Computed values

- BAl3P3As (space group Pmm2): DFT (PBEsol) calculated band gap 0.64 eV